[r²SCAN on r²SCAN+rVV10 geometries] a free-standing (-111) film of 6 cation layers cut from monoclinic (P21/c) HfO2, bare, doped with 2 Gd for Hf and 1 O vacancy per 44 Å² cell, dopants in the second cation layer (remark: the same calculation in r2SCAN+rVV10 missed its lab check): energy change on dopant segregation from the film center (negative if energetically preferred) = -0.336 eV per Gd
[r²SCAN+rVV10] free-standing (101) slab of tetragonal (P42/nmc) Hf₀.₅Zr₀.₅O₂ with 6 cation layers, indexed on a 3.6 × 3.6 × 5.2 Å cell, Hf and Zr in alternate planes, bare, doped with 2 Gd for Hf and 1 O vacancy per 45 Å² cell, dopants in the second cation layer (remark: this method missed its lab check; the doped film is only metastable with the dopants in the middle): energy change on dopant segregation from the film center (negative if energetically preferred) = -0.511 eV per Gd
[r²SCAN+rVV10] free-standing (101) slab of tetragonal (P42/nmc) ZrO₂ with 6 cation layers, indices referred to a 3.6 × 3.6 × 5.2 Å cell, clean surfaces, 2 Gd substituting for Zr and 1 O vacancy per 45 Å² surface cell, dopants in the second cation layer from the surface (remark: this method missed its lab check; the doped film is only metastable with the dopants in the middle): energy change on dopant segregation from the film center (negative if energetically preferred) = -0.437 eV per Gd